Calculated properties

At the DFT-r2SCAN level, orthorhombic Pbca (antipolar) ZrO₂ doped with Si at a 6.25% cation-site fraction and made O-deficient by uncompensated vacancies on 3.12% of O sites (fully relaxed Zr₃₀Si₂O₆₂ supercell, one special quasi-random structure) (remark: not checked against measurements) shows an E − E_Pca2_1 of 25.2 meV per formula unit.

According to DFT-r2SCAN, antipolar orthorhombic (Pbca) ZrO2 with Y on 12.5% of the cation sites and Mo on 6.25% of the cation sites (stress-free, one quasi-random Zr26Y4Mo2O64 cell) (remark: not checked against measurements) has an E − E_Pca2_1 of 1.9 meV per formula unit.